Relaxed structures from a DFT study of interstitial H at the Σ9 (221)[1-10] symmetric tilt grain boundary in diamond-cubic Si

They can include metastable forms and reference structures, such as a clean host or a free molecule. Learned potentials proposed many of the starting structures, and made any amorphous part.

A periodic cell (HSi204, charge -1), relaxed in r2SCAN:
205
Lattice="11.549 0 0 0 11.549 0 0 0 31.0026" pbc="T T T"
Si 2.887 6.937 0.259
Si 6.738 6.937 0.261
Si 10.589 6.937 0.259
Si 0.964 5.622 0.682
Si 4.812 5.624 0.68
Si 8.664 5.624 0.68
Si 0.963 10.053 1.241
Si 4.813 10.052 1.242
Si 8.663 10.052 1.242
Si 2.888 8.791 1.651
Si 6.738 8.792 1.653
Si 10.588 8.79 1.651
Si 2.888 1.536 2.096
Si 6.738 1.535 2.095
Si 10.588 1.536 2.096
Si 0.964 0.33 2.701
Si 4.813 0.329 2.701
Si 8.663 0.329 2.701
Si 0.964 4.841 2.909
Si 4.812 4.84 2.905
Si 8.664 4.84 2.905
Si 2.887 3.545 3.334
Si 6.738 3.548 3.325
Si 10.589 3.545 3.334
Si 2.887 8.048 3.892
Si 6.738 8.05 3.896
Si 10.589 8.048 3.892
Si 0.964 6.745 4.321
Si 4.813 6.746 4.313
Si 8.664 6.746 4.313
Si 0.963 11.22 4.92
Si 4.811 11.221 4.921
Si 8.665 11.221 4.921
Si 2.887 9.934 5.307
Si 6.738 9.94 5.309
Si 10.589 9.934 5.307
Si 2.886 2.894 5.639
Si 6.738 2.898 5.625
Si 10.59 2.894 5.639
Si 0.964 1.635 6.201
Si 4.817 1.644 6.19
Si 8.659 1.644 6.19
Si 0.964 6.108 6.604
Si 4.811 6.093 6.588
Si 8.665 6.094 6.588
Si 2.885 4.799 7.032
Si 6.738 4.797 7.023
Si 10.591 4.799 7.032
Si 2.879 9.297 7.549
Si 10.597 9.297 7.549
Si 6.738 9.305 7.554
Si 0.964 8.015 8.003
Si 4.811 8.025 7.951
Si 8.666 8.025 7.951
Si 0.964 0.985 8.481
Si 4.817 0.995 8.467
Si 8.659 0.995 8.467
Si 2.903 11.239 8.888
Si 6.738 11.241 8.912
Si 10.573 11.239 8.888
Si 6.738 4.137 9.301
Si 2.888 4.16 9.316
Si 10.588 4.159 9.315
Si 0.964 2.898 9.865
Si 4.81 2.894 9.867
Si 8.666 2.894 9.867
Si 4.807 7.375 10.193
Si 8.669 7.375 10.193
Si 0.964 7.518 10.291
Si 2.849 6.139 10.573
Si 6.738 6.103 10.572
Si 10.627 6.139 10.573
Si 2.948 10.604 11.152
Si 6.738 10.581 11.189
Si 10.529 10.604 11.152
Si 4.826 9.273 11.589
Si 8.65 9.273 11.589
Si 0.964 9.56 11.814
Si 0.964 2.225 12.162
Si 4.812 2.239 12.172
Si 8.665 2.239 12.172
Si 2.892 0.936 12.581
Si 6.738 0.949 12.586
Si 10.585 0.936 12.58
Si 2.891 5.447 12.787
Si 10.586 5.447 12.787
Si 6.738 5.461 12.798
H 0.964 10.897 12.812
Si 0.964 4.242 13.389
Si 4.819 4.25 13.394
Si 8.657 4.25 13.394
Si 4.808 8.537 13.84
Si 8.669 8.537 13.84
Si 0.964 8.49 13.902
Si 2.896 7.255 14.262
Si 6.739 7.287 14.253
Si 10.581 7.255 14.262
Si 2.885 0.147 14.806
Si 6.738 0.15 14.809
Si 10.592 0.147 14.806
Si 0.964 10.381 15.232
Si 4.811 10.392 15.231
Si 8.666 10.393 15.231
Si 0.964 4.607 15.752
Si 4.82 4.604 15.757
Si 8.657 4.604 15.757
Si 2.896 5.91 16.18
Si 6.738 5.927 16.172
Si 10.58 5.911 16.18
Si 2.892 1.489 16.735
Si 6.738 1.487 16.74
Si 10.585 1.489 16.735
Si 0.964 2.751 17.142
Si 4.816 2.75 17.147
Si 8.661 2.75 17.147
Si 0.964 10.013 17.59
Si 4.81 10.011 17.589
Si 8.666 10.011 17.589
Si 2.887 11.216 18.199
Si 6.738 11.21 18.195
Si 10.59 11.216 18.199
Si 2.887 6.708 18.401
Si 6.738 6.71 18.399
Si 10.589 6.708 18.401
Si 0.964 8.008 18.828
Si 4.813 8.002 18.826
Si 8.664 8.003 18.826
Si 0.964 3.497 19.385
Si 4.814 3.499 19.388
Si 8.662 3.499 19.388
Si 2.888 4.802 19.807
Si 6.738 4.804 19.807
Si 10.589 4.802 19.808
Si 2.891 0.329 20.416
Si 6.738 0.327 20.413
Si 10.586 0.329 20.416
Si 0.964 1.61 20.802
Si 4.815 1.611 20.803
Si 8.662 1.611 20.803
Si 0.964 8.656 21.131
Si 4.813 8.658 21.129
Si 8.664 8.658 21.129
Si 2.888 9.913 21.692
Si 6.738 9.913 21.692
Si 10.588 9.913 21.692
Si 2.888 5.456 22.082
Si 6.738 5.458 22.082
Si 10.588 5.456 22.082
Si 0.964 6.755 22.523
Si 4.813 6.755 22.521
Si 8.664 6.755 22.521
Si 0.964 2.243 23.047
Si 4.815 2.244 23.048
Si 8.662 2.244 23.048
Si 2.889 3.526 23.448
Si 6.738 3.528 23.448
Si 10.588 3.526 23.448
Si 2.889 10.563 23.972
Si 6.738 10.563 23.972
Si 10.588 10.563 23.972
Si 0.964 0.313 24.411
Si 4.814 0.313 24.412
Si 8.663 0.313 24.412
Si 0.964 7.405 24.803
Si 4.813 7.405 24.801
Si 8.663 7.405 24.801
Si 2.889 8.661 25.365
Si 6.738 8.661 25.364
Si 10.588 8.661 25.365
Si 2.889 4.16 25.692
Si 6.738 4.161 25.693
Si 10.588 4.16 25.692
Si 0.964 5.442 26.081
Si 4.813 5.443 26.081
Si 8.663 5.443 26.081
Si 0.964 0.967 26.686
Si 4.814 0.967 26.687
Si 8.663 0.967 26.687
Si 2.889 2.271 27.106
Si 6.738 2.272 27.106
Si 10.588 2.271 27.106
Si 2.888 9.316 27.667
Si 6.738 9.316 27.667
Si 10.588 9.316 27.667
Si 0.964 10.61 28.095
Si 4.813 10.61 28.095
Si 8.663 10.61 28.095
Si 0.964 6.102 28.299
Si 4.813 6.103 28.299
Si 8.663 6.103 28.299
Si 2.888 7.308 28.904
Si 6.738 7.308 28.905
Si 10.588 7.308 28.904
Si 2.888 3.016 29.349
Si 6.738 3.016 29.349
Si 10.588 3.016 29.349
Si 0.964 4.277 29.759
Si 4.813 4.277 29.759
Si 8.663 4.277 29.759
Si 0.964 11.398 30.32
Si 4.813 11.397 30.32
Si 8.663 11.397 30.32
Si 2.889 1.162 30.741
Si 6.738 1.161 30.739
Si 10.588 1.162 30.741

A periodic cell (HSi204, charge -1), relaxed in r2SCAN:
205
Lattice="11.549 0 0 0 11.549 0 0 0 31.0026" pbc="T T T"
Si 2.881 6.939 0.275
Si 6.732 6.94 0.275
Si 10.581 6.94 0.276
Si 0.957 5.626 0.696
Si 4.807 5.626 0.697
Si 8.657 5.626 0.696
Si 0.958 10.055 1.254
Si 4.807 10.052 1.251
Si 8.656 10.054 1.254
Si 2.882 8.793 1.666
Si 6.732 8.793 1.666
Si 10.582 8.795 1.666
Si 2.882 1.536 2.109
Si 6.732 1.536 2.11
Si 10.582 1.536 2.109
Si 0.958 0.33 2.714
Si 4.807 0.328 2.71
Si 8.657 0.33 2.715
Si 0.957 4.837 2.92
Si 4.807 4.837 2.921
Si 8.657 4.837 2.92
Si 2.882 3.544 3.348
Si 6.732 3.543 3.348
Si 10.581 3.543 3.348
Si 2.882 8.047 3.908
Si 6.733 8.047 3.908
Si 10.583 8.049 3.907
Si 0.957 6.743 4.328
Si 4.808 6.743 4.329
Si 8.659 6.745 4.325
Si 0.959 11.219 4.933
Si 4.807 11.215 4.927
Si 8.657 11.219 4.933
Si 2.882 9.934 5.323
Si 6.732 9.936 5.32
Si 10.583 9.937 5.322
Si 2.883 2.888 5.65
Si 6.732 2.889 5.651
Si 10.582 2.888 5.651
Si 0.958 1.633 6.213
Si 4.807 1.628 6.203
Si 8.656 1.632 6.213
Si 0.958 6.088 6.603
Si 4.809 6.089 6.604
Si 8.66 6.092 6.598
Si 2.884 4.791 7.044
Si 6.737 4.795 7.042
Si 10.582 4.791 7.043
Si 2.883 9.299 7.568
Si 6.732 9.301 7.564
Si 10.58 9.301 7.566
Si 0.955 8.017 7.969
Si 4.809 8.017 7.971
Si 8.656 8.018 7.966
Si 0.958 0.982 8.493
Si 4.807 0.98 8.479
Si 8.655 0.982 8.494
Si 2.882 11.231 8.928
Si 6.73 11.231 8.927
Si 10.581 11.233 8.929
Si 2.887 4.139 9.324
Si 10.581 4.136 9.323
Si 6.738 4.156 9.321
Si 0.959 2.885 9.887
Si 4.823 2.886 9.855
Si 8.653 2.886 9.885
Si 0.955 7.372 10.212
Si 4.822 7.376 10.214
Si 8.644 7.372 10.207
Si 2.891 6.105 10.602
Si 6.732 6.087 10.649
Si 10.571 6.101 10.598
Si 2.871 10.572 11.203
Si 6.732 10.569 11.202
Si 10.578 10.578 11.204
Si 0.951 9.268 11.615
Si 4.801 9.272 11.618
Si 8.656 9.267 11.61
Si 4.814 2.208 12.13
Si 0.965 2.238 12.193
Si 8.655 2.241 12.193
Si 2.888 0.931 12.597
Si 6.734 0.935 12.589
Si 10.583 0.946 12.602
Si 6.567 5.331 12.841
Si 2.836 5.449 12.817
Si 10.53 5.436 12.815
Si 0.912 4.257 13.412
Si 8.586 4.269 13.4
Si 4.499 4.011 13.607
Si 0.944 8.532 13.862
Si 4.809 8.524 13.861
Si 8.63 8.524 13.852
Si 6.719 7.227 14.22
H 3.327 3.13 14.272
Si 2.873 7.278 14.268
Si 10.562 7.276 14.259
Si 2.879 0.149 14.822
Si 6.719 0.163 14.825
Si 10.573 0.153 14.828
Si 0.951 10.39 15.246
Si 4.801 10.384 15.244
Si 8.642 10.389 15.239
Si 0.963 4.627 15.762
Si 8.658 4.625 15.763
Si 4.852 4.679 15.842
Si 2.886 5.943 16.201
Si 10.584 5.933 16.187
Si 6.769 5.972 16.207
Si 2.89 1.519 16.726
Si 10.579 1.511 16.747
Si 6.723 1.518 16.75
Si 0.959 2.769 17.146
Si 4.806 2.789 17.176
Si 8.653 2.772 17.154
Si 0.957 10.03 17.608
Si 4.801 10.029 17.605
Si 8.653 10.03 17.602
Si 2.881 11.246 18.2
Si 6.727 11.235 18.204
Si 10.578 11.234 18.205
Si 2.872 6.732 18.42
Si 6.742 6.745 18.428
Si 10.578 6.729 18.411
Si 0.951 8.025 18.849
Si 4.803 8.022 18.843
Si 8.662 8.031 18.856
Si 0.957 3.514 19.392
Si 4.805 3.511 19.416
Si 8.654 3.516 19.398
Si 2.88 4.82 19.821
Si 6.731 4.823 19.819
Si 10.581 4.819 19.815
Si 2.881 0.343 20.424
Si 6.73 0.344 20.425
Si 10.579 0.345 20.425
Si 0.956 1.627 20.811
Si 4.805 1.624 20.826
Si 8.654 1.627 20.813
Si 0.953 8.678 21.15
Si 4.804 8.675 21.145
Si 8.661 8.681 21.154
Si 2.88 9.931 21.707
Si 6.73 9.93 21.707
Si 10.582 9.936 21.715
Si 2.879 5.472 22.096
Si 6.731 5.472 22.095
Si 10.581 5.47 22.092
Si 0.955 6.77 22.536
Si 4.805 6.77 22.534
Si 8.657 6.77 22.536
Si 0.955 2.257 23.058
Si 4.805 2.255 23.069
Si 8.654 2.257 23.06
Si 2.88 3.541 23.461
Si 6.73 3.542 23.461
Si 10.58 3.541 23.459
Si 2.881 10.578 23.988
Si 6.73 10.578 23.988
Si 10.581 10.581 23.992
Si 0.958 0.329 24.427
Si 4.806 0.326 24.431
Si 8.655 0.328 24.427
Si 0.955 7.417 24.816
Si 4.806 7.417 24.815
Si 8.656 7.417 24.816
Si 2.88 8.672 25.378
Si 6.731 8.672 25.377
Si 10.58 8.673 25.379
Si 2.88 4.171 25.707
Si 6.731 4.171 25.707
Si 10.58 4.171 25.705
Si 0.955 5.454 26.095
Si 4.806 5.454 26.095
Si 8.656 5.454 26.095
Si 0.957 0.978 26.702
Si 4.806 0.977 26.704
Si 8.655 0.978 26.702
Si 2.882 2.282 27.121
Si 6.731 2.282 27.121
Si 10.581 2.281 27.12
Si 2.881 9.323 27.681
Si 6.731 9.324 27.681
Si 10.58 9.324 27.682
Si 0.956 10.618 28.108
Si 4.806 10.617 28.108
Si 8.655 10.618 28.108
Si 0.956 6.11 28.315
Si 4.806 6.11 28.314
Si 8.656 6.11 28.314
Si 2.881 7.315 28.92
Si 6.731 7.315 28.92
Si 10.581 7.316 28.92
Si 2.882 3.023 29.364
Si 6.731 3.022 29.364
Si 10.581 3.022 29.363
Si 0.956 4.283 29.773
Si 4.806 4.284 29.773
Si 8.656 4.283 29.773
Si 0.957 11.402 30.333
Si 4.806 11.401 30.332
Si 8.656 11.402 30.333
Si 2.882 1.167 30.753
Si 6.731 1.166 30.754
Si 10.581 1.166 30.753

A periodic cell (HSi204, charge -1), relaxed in r2SCAN:
205
Lattice="11.549 0 0 0 11.549 0 0 0 31.0026" pbc="T T T"
Si 2.885 6.924 0.284
Si 6.735 6.923 0.284
Si 10.585 6.924 0.284
Si 0.961 5.609 0.703
Si 4.81 5.61 0.704
Si 8.66 5.61 0.704
Si 0.961 10.041 1.264
Si 4.81 10.04 1.264
Si 8.66 10.04 1.264
Si 2.885 8.78 1.673
Si 6.735 8.779 1.674
Si 10.585 8.78 1.673
Si 2.886 1.523 2.119
Si 6.735 1.524 2.117
Si 10.585 1.523 2.119
Si 0.961 0.318 2.725
Si 4.811 0.318 2.723
Si 8.66 0.318 2.723
Si 0.961 4.824 2.927
Si 4.81 4.826 2.93
Si 8.661 4.826 2.93
Si 2.885 3.531 3.358
Si 6.735 3.532 3.356
Si 10.585 3.531 3.358
Si 2.884 8.04 3.916
Si 6.735 8.038 3.917
Si 10.586 8.04 3.916
Si 0.961 6.732 4.329
Si 4.809 6.736 4.334
Si 8.662 6.736 4.333
Si 0.961 11.211 4.945
Si 4.811 11.21 4.942
Si 8.66 11.21 4.942
Si 2.886 9.928 5.333
Si 6.736 9.927 5.332
Si 10.585 9.928 5.333
Si 2.885 2.878 5.662
Si 6.735 2.88 5.658
Si 10.585 2.878 5.662
Si 0.961 1.623 6.229
Si 4.811 1.624 6.222
Si 8.659 1.624 6.222
Si 0.961 6.08 6.601
Si 4.808 6.085 6.608
Si 8.663 6.086 6.608
Si 2.885 4.785 7.05
Si 6.735 4.793 7.039
Si 10.585 4.785 7.05
Si 2.884 9.297 7.579
Si 6.736 9.296 7.579
Si 10.587 9.297 7.579
Si 0.961 8.005 7.964
Si 4.809 8.013 7.977
Si 8.662 8.013 7.977
Si 0.961 0.974 8.511
Si 4.81 0.975 8.501
Si 8.66 0.975 8.501
Si 6.735 11.227 8.943
Si 2.888 11.225 8.951
Si 10.583 11.225 8.951
Si 2.887 4.135 9.331
Si 6.735 4.146 9.314
Si 10.584 4.135 9.33
Si 0.961 2.883 9.9
Si 4.82 2.888 9.878
Si 8.651 2.888 9.878
Si 0.961 7.385 10.207
Si 4.809 7.38 10.223
Si 8.662 7.38 10.223
Si 2.882 6.099 10.606
Si 6.736 6.101 10.607
Si 10.589 6.099 10.606
Si 2.881 10.575 11.228
Si 6.735 10.574 11.22
Si 10.589 10.575 11.228
Si 0.961 9.263 11.633
Si 4.809 9.274 11.631
Si 8.662 9.274 11.631
Si 0.961 2.224 12.204
Si 4.817 2.235 12.172
Si 8.654 2.234 12.172
Si 2.9 0.948 12.618
Si 6.736 0.941 12.615
Si 10.571 0.948 12.618
Si 2.89 5.442 12.829
Si 6.735 5.448 12.83
Si 10.581 5.442 12.829
H 0.961 11.06 13.281
Si 0.961 4.24 13.426
Si 4.816 4.233 13.424
Si 8.655 4.233 13.424
Si 0.961 8.472 13.851
Si 4.808 8.532 13.877
Si 8.663 8.532 13.877
Si 2.891 7.258 14.296
Si 6.736 7.275 14.286
Si 10.58 7.258 14.296
Si 6.735 0.148 14.844
Si 2.967 0.208 14.85
Si 10.503 0.208 14.85
Si 0.961 10.552 14.842
Si 4.825 10.384 15.273
Si 8.645 10.384 15.273
Si 0.961 4.606 15.787
Si 4.812 4.596 15.79
Si 8.659 4.596 15.79
Si 2.89 5.912 16.215
Si 6.736 5.913 16.203
Si 10.581 5.912 16.215
Si 2.898 1.487 16.798
Si 6.736 1.485 16.778
Si 10.573 1.487 16.798
Si 0.961 2.745 17.17
Si 4.816 2.75 17.194
Si 8.655 2.75 17.194
Si 0.961 9.932 17.427
Si 4.803 10.006 17.628
Si 8.667 10.006 17.628
Si 2.831 11.156 18.193
Si 6.735 11.2 18.227
Si 10.639 11.156 18.193
Si 2.87 6.71 18.439
Si 6.736 6.699 18.431
Si 10.601 6.71 18.439
Si 0.961 8.041 18.845
Si 4.808 7.99 18.851
Si 8.663 7.99 18.851
Si 0.961 3.487 19.415
Si 4.812 3.495 19.43
Si 8.658 3.495 19.43
Si 2.882 4.796 19.835
Si 6.735 4.798 19.845
Si 10.588 4.796 19.835
Si 2.877 0.299 20.41
Si 6.735 0.318 20.442
Si 10.593 0.299 20.41
Si 0.961 1.589 20.819
Si 4.8 1.587 20.82
Si 8.671 1.587 20.82
Si 0.961 8.635 21.155
Si 4.808 8.646 21.154
Si 8.662 8.646 21.154
Si 2.881 9.899 21.713
Si 6.735 9.899 21.716
Si 10.59 9.899 21.713
Si 2.883 5.444 22.112
Si 6.735 5.449 22.116
Si 10.587 5.444 22.112
Si 4.808 6.744 22.549
Si 8.662 6.744 22.549
Si 0.961 6.742 22.555
Si 0.961 2.225 23.065
Si 4.807 2.224 23.066
Si 8.663 2.224 23.066
Si 2.885 3.51 23.47
Si 6.735 3.507 23.465
Si 10.586 3.51 23.47
Si 2.885 10.549 23.994
Si 6.735 10.548 23.996
Si 10.585 10.549 23.994
Si 0.961 0.298 24.434
Si 4.81 0.297 24.435
Si 8.661 0.297 24.435
Si 0.961 7.389 24.833
Si 4.809 7.392 24.828
Si 8.661 7.392 24.828
Si 2.885 8.648 25.389
Si 6.735 8.646 25.389
Si 10.586 8.648 25.389
Si 2.885 4.144 25.715
Si 6.735 4.142 25.712
Si 10.585 4.144 25.715
Si 0.961 5.426 26.108
Si 4.81 5.426 26.103
Si 8.66 5.426 26.103
Si 0.961 0.952 26.709
Si 4.811 0.952 26.71
Si 8.66 0.952 26.71
Si 2.886 2.256 27.129
Si 6.735 2.256 27.129
Si 10.585 2.256 27.129
Si 2.885 9.302 27.692
Si 6.735 9.301 27.692
Si 10.585 9.302 27.692
Si 0.961 10.596 28.119
Si 4.81 10.596 28.119
Si 8.66 10.596 28.119
Si 0.961 6.087 28.325
Si 4.811 6.087 28.322
Si 8.66 6.087 28.322
Si 2.886 7.293 28.928
Si 6.735 7.293 28.928
Si 10.585 7.293 28.928
Si 2.886 3.002 29.371
Si 6.735 3.002 29.37
Si 10.585 3.002 29.371
Si 0.961 4.262 29.783
Si 4.81 4.263 29.782
Si 8.66 4.263 29.782
Si 0.961 11.385 30.342
Si 4.81 11.384 30.342
Si 8.66 11.384 30.342
Si 2.886 1.149 30.763
Si 6.735 1.149 30.762
Si 10.585 1.149 30.763

A periodic cell (HSi204, charge -1), relaxed in r2SCAN:
205
Lattice="11.549 0 0 0 11.549 0 0 0 31.0026" pbc="T T T"
Si 2.893 6.93 0.267
Si 6.744 6.93 0.266
Si 10.593 6.93 0.266
Si 0.969 5.616 0.687
Si 4.819 5.616 0.687
Si 8.668 5.616 0.687
Si 0.969 10.044 1.247
Si 4.819 10.044 1.246
Si 8.669 10.045 1.246
Si 2.894 8.784 1.659
Si 6.744 8.784 1.658
Si 10.593 8.784 1.658
Si 2.895 1.526 2.098
Si 6.744 1.529 2.098
Si 10.596 1.529 2.099
Si 0.971 0.322 2.706
Si 4.821 0.322 2.705
Si 8.669 0.325 2.702
Si 0.971 4.83 2.911
Si 4.82 4.829 2.911
Si 8.67 4.829 2.912
Si 2.895 3.533 3.333
Si 6.745 3.536 3.339
Si 10.595 3.535 3.339
Si 2.895 8.04 3.902
Si 6.746 8.039 3.9
Si 10.595 8.039 3.901
Si 0.971 6.734 4.322
Si 4.82 6.736 4.32
Si 8.671 6.735 4.321
Si 0.972 11.21 4.925
Si 4.821 11.211 4.924
Si 8.671 11.215 4.919
Si 2.897 9.928 5.317
Si 6.749 9.931 5.31
Si 10.593 9.931 5.311
Si 2.896 2.878 5.635
Si 6.746 2.881 5.642
Si 10.597 2.88 5.643
Si 0.972 1.624 6.205
Si 4.822 1.625 6.204
Si 8.671 1.626 6.204
Si 0.972 6.088 6.598
Si 4.82 6.082 6.595
Si 8.673 6.08 6.596
Si 2.894 4.78 7.024
Si 6.746 4.785 7.034
Si 10.599 4.784 7.034
Si 2.889 9.291 7.56
Si 6.752 9.295 7.553
Si 10.598 9.295 7.553
Si 0.963 8.011 7.975
Si 4.825 8.02 7.95
Si 8.675 8.011 7.96
Si 0.974 0.976 8.488
Si 4.827 0.97 8.484
Si 8.672 0.973 8.485
Si 2.9 11.225 8.92
Si 6.749 11.22 8.921
Si 10.597 11.224 8.92
Si 2.912 4.117 9.295
Si 6.745 4.133 9.315
Si 10.595 4.134 9.314
Si 0.975 2.881 9.878
Si 4.827 2.869 9.877
Si 8.671 2.879 9.872
Si 0.991 7.363 10.23
Si 4.849 7.377 10.188
Si 8.685 7.367 10.204
Si 2.933 6.095 10.521
Si 6.76 6.096 10.595
Si 10.61 6.09 10.597
Si 2.899 10.577 11.196
Si 6.745 10.573 11.2
Si 10.599 10.568 11.195
Si 0.981 9.27 11.614
Si 4.821 9.265 11.61
Si 8.673 9.265 11.608
Si 0.969 2.203 12.181
Si 8.658 2.233 12.178
Si 4.812 2.271 12.196
H 1.24 6.58 12.432
Si 2.909 0.937 12.594
Si 6.728 0.948 12.591
Si 10.581 0.93 12.591
Si 6.693 5.426 12.811
Si 10.583 5.426 12.816
Si 2.624 5.629 12.758
Si 4.689 4.33 13.345
Si 0.923 4.186 13.433
Si 8.634 4.252 13.397
Si 0.98 8.524 13.853
Si 4.841 8.54 13.865
Si 8.678 8.524 13.854
Si 6.753 7.269 14.25
Si 2.918 7.324 14.331
Si 10.603 7.268 14.258
Si 2.884 0.154 14.821
Si 6.744 0.167 14.818
Si 10.585 0.163 14.823
Si 0.953 10.393 15.232
Si 4.821 10.404 15.238
Si 8.663 10.391 15.233
Si 4.802 4.612 15.714
Si 0.958 4.617 15.777
Si 8.649 4.616 15.755
Si 2.89 5.92 16.197
Si 6.721 5.922 16.17
Si 10.576 5.925 16.181
Si 2.89 1.505 16.742
Si 6.737 1.507 16.744
Si 10.583 1.508 16.747
Si 4.812 2.776 17.135
Si 0.963 2.761 17.163
Si 8.66 2.769 17.154
Si 0.962 10.024 17.59
Si 4.813 10.018 17.594
Si 8.662 10.018 17.593
Si 2.888 11.225 18.198
Si 6.737 11.224 18.198
Si 10.586 11.225 18.199
Si 2.886 6.708 18.414
Si 6.735 6.713 18.395
Si 10.586 6.714 18.404
Si 0.963 8.011 18.827
Si 4.811 8.007 18.83
Si 8.66 8.007 18.828
Si 0.963 3.502 19.405
Si 4.812 3.506 19.385
Si 8.662 3.508 19.397
Si 2.888 4.806 19.822
Si 6.736 4.811 19.81
Si 10.588 4.809 19.815
Si 2.89 0.332 20.418
Si 6.739 0.332 20.418
Si 10.586 0.332 20.419
Si 0.964 1.611 20.812
Si 4.814 1.617 20.802
Si 8.662 1.616 20.807
Si 0.963 8.662 21.131
Si 4.813 8.661 21.133
Si 8.662 8.66 21.132
Si 2.888 9.916 21.695
Si 6.738 9.916 21.696
Si 10.587 9.916 21.696
Si 2.888 5.457 22.094
Si 6.738 5.46 22.086
Si 10.589 5.46 22.089
Si 0.964 6.759 22.526
Si 4.813 6.758 22.527
Si 8.663 6.758 22.526
Si 4.815 2.245 23.049
Si 0.965 2.243 23.056
Si 8.664 2.245 23.053
Si 2.89 3.527 23.456
Si 6.739 3.529 23.451
Si 10.589 3.528 23.453
Si 2.89 10.564 23.976
Si 6.739 10.564 23.977
Si 10.589 10.564 23.977
Si 0.965 0.312 24.419
Si 4.815 0.314 24.415
Si 8.664 0.314 24.416
Si 0.965 7.406 24.806
Si 4.815 7.405 24.807
Si 8.665 7.405 24.806
Si 2.891 8.661 25.369
Si 6.74 8.66 25.369
Si 10.589 8.66 25.369
Si 2.891 4.158 25.7
Si 6.74 4.159 25.697
Si 10.59 4.159 25.698
Si 0.966 5.442 26.086
Si 4.815 5.442 26.086
Si 8.665 5.441 26.086
Si 0.966 0.964 26.694
Si 4.816 0.965 26.691
Si 8.666 0.965 26.692
Si 2.891 2.268 27.112
Si 6.741 2.269 27.11
Si 10.591 2.269 27.111
Si 2.892 9.312 27.672
Si 6.742 9.312 27.672
Si 10.591 9.312 27.672
Si 0.967 10.605 28.1
Si 4.817 10.606 28.099
Si 8.666 10.607 28.099
Si 0.968 6.099 28.305
Si 4.817 6.099 28.305
Si 8.666 6.099 28.305
Si 2.892 7.304 28.911
Si 6.742 7.304 28.911
Si 10.591 7.304 28.911
Si 2.893 3.01 29.355
Si 6.742 3.011 29.353
Si 10.592 3.011 29.353
Si 0.968 4.272 29.763
Si 4.817 4.272 29.764
Si 8.667 4.272 29.764
Si 0.968 11.39 30.325
Si 4.819 11.39 30.324
Si 8.668 11.392 30.324
Si 2.893 1.154 30.744
Si 6.743 1.156 30.743
Si 10.594 1.156 30.744
